crystal  space group  case  theory  remark  a$_{iso}$(⁷³Ge) [MHz]  ⁷³Ge axial hyperfine parameter b (defined by A∥ = a + 2b) [MHz]
diamond-cubic Ge  Fd$\bar{3}$m  complex of H in an interstitial position and a Sn substitutional (H$_{\mathrm{i}}$–Sn$_{\mathrm{Ge}}$), at the measured lattice, charge 0, spin 1/2, about C3v symmetry, nucleus: Ge with 4 Ge at 2.44 to 2.45 Å and 1 H at 2.77 Å, 3.97 Å from the atom with the most spin, mean of 3 alike  PBEsol on HSE06 geometries  this charge is never the stable one; not a gapped ground state in this method; sensitive to the k-mesh; the isotropic part lacks core polarization  -8.94  -0.78